Computed values

perovskite-type CaTiO₃ co-doped on the Ti sublattice with 1 Zn and 2 Nb per 8 formula units, stress-free P1 cell, most stable ordering found, pseudocubic frame with a ≤ b ≤ c by LDA (remark: the same calculation in PBEsol on the r2SCAN+rVV10 structure missed its lab check) => optical relative permittivity parallel to a 5.85, ε∞ (E ∥ b) 5.87, high-frequency relative permittivity parallel to the c axis 5.77
a (110) superlattice of perovskite SrTiO3 and CaTiO3, 1 and 3 cation planes in turn, stress-free, space group Pcc2, pseudocubic axes a ≤ b by PBEsol (remark: the same calculation in PBEsol on the r2SCAN+rVV10 structure missed its lab check) => optical relative permittivity parallel to a 6.05, ε∞ (E ∥ b) 6.05, high-frequency relative permittivity parallel to the c axis 5.64
perovskite BaZrO3 with 1 In for Zr and 1 Ta for Zr in 8 formula units, lowest arrangement found, stress-free, space group P-1, pseudocubic axes a ≤ b ≤ c by LDA (remark: the same calculation in PBEsol on the r2SCAN+rVV10 structure missed its lab check; its symmetry isn't settled) => optical relative permittivity parallel to a 4.89, ε∞ (E ∥ b) 4.88, high-frequency relative permittivity parallel to the c axis 4.94
cell of 16 SrO formula units in the NaCl structure with 1 Be substituting for Sr, relaxed to zero stress, R3m symmetry, referred to the pseudocubic cell with a ≤ b ≤ c by LDA (remark: the same calculation in PBEsol on the r2SCAN+rVV10 structure missed its lab check) => optical relative permittivity parallel to a 3.81, ε∞ (E ∥ b) 3.81, high-frequency relative permittivity parallel to the c axis 3.81
Ruddlesden-Popper form of Sr₄Ti₃O₁₀, (001) film clamped to the lattice of LaNiO3, space group Cmce, the ideal Ruddlesden-Popper cell's axes a ≤ b by PBEsol (remark: the same calculation in PBEsol on the r2SCAN+rVV10 structure missed its lab check; the Ruddlesden-Popper cell can't hold tilts that may lower it) => optical relative permittivity parallel to a 5.81, ε∞ (E ∥ b) 5.81, high-frequency relative permittivity parallel to the c axis 5.45
Bi/Sc co-doped CaTiO₃ perovskite (1 Bi replacing Ca and 1 Sc replacing Ti per 8 f.u.), SQS, no configurational averaging, zero stress, space group: P1, pseudocubic axes: a ≤ b ≤ c by LDA (remark: the same calculation in PBEsol on the r2SCAN+rVV10 structure missed its lab check) => optical relative permittivity parallel to a 6.22, ε∞ (E ∥ b) 6.27, high-frequency relative permittivity parallel to the c axis 6.16
rock-salt MgO with 1 Ge in place of Mg and 1 vacant Mg site in a 16 f.u. cell, most stable configuration found, fully relaxed, I4/mmm symmetry, pseudocubic a ≤ b ≤ c by PBEsol on r2SCAN+rVV10 geometries (remark: this method missed its lab check) => optical relative permittivity parallel to a 3.22, ε∞ (E ∥ b) 3.22, high-frequency relative permittivity parallel to the c axis 3.19
Sr/Hf co-doped CaTiO₃ perovskite (6 Sr replacing Ca and 6 Hf replacing Ti per 8 f.u.), SQS, no configurational averaging, zero stress, space group: P1, pseudocubic axes: a ≤ b ≤ c by PBEsol on r2SCAN+rVV10 geometries (remark: this method missed its lab check) => optical relative permittivity parallel to a 4.77, ε∞ (E ∥ b) 4.76, high-frequency relative permittivity parallel to the c axis 4.69
perovskite BaTiO₃ with 1 Mg substituting for Ti and 1 O vacancy per 8 formula units, most stable configuration found, fully relaxed, monoclinic Cm, pseudocubic a ≤ b ≤ c by PBEsol on r2SCAN+rVV10 geometries (remark: this method missed its lab check) => optical relative permittivity parallel to a 5.69, ε∞ (E ∥ b) 5.69, high-frequency relative permittivity parallel to the c axis 5.42
perovskite-type KTaO₃, (111)-oriented film under -2% biaxial strain, space group R3̄m, pseudocubic setting with a ≤ b ≤ c by PBEsol on r2SCAN+rVV10 geometries (remark: this method missed its lab check) => optical relative permittivity parallel to a 5.42, ε∞ (E ∥ b) 5.42, high-frequency relative permittivity parallel to the c axis 5.42
perovskite-type CaTiO₃ co-doped on the Ca sublattice with 1 Bi and 1 Li per 8 formula units, unstressed, most stable arrangement identified, Pm space group, pseudo-cubic notation with a ≤ b ≤ c by LDA (remark: the same calculation in PBEsol on the r2SCAN+rVV10 structure missed its lab check) => optical relative permittivity parallel to a 6.46, ε∞ (E ∥ b) 6.44, high-frequency relative permittivity parallel to the c axis 6.23
rock-salt MgO with 2 Al for Mg and 1 Mg vacancy in 16 formula units, lowest arrangement found, stress-free, space group I4/mmm, pseudocubic axes a ≤ b ≤ c by LDA (remark: the same calculation in PBEsol on the r2SCAN+rVV10 structure missed its lab check) => optical relative permittivity parallel to a 3.10, ε∞ (E ∥ b) 3.08, high-frequency relative permittivity parallel to the c axis 3.08